r²SCAN+rVV10 predicts that butanethiol adsorbed on W(110) with a (2×1) array of threefold-coordinated O adatoms at a coverage of 0.5 ML (1.13 nm² cell) has a d_min(S_molecule–W_surface) of 2.59 Å and a net Bader charge on the adsorbed molecule of 0.12 e.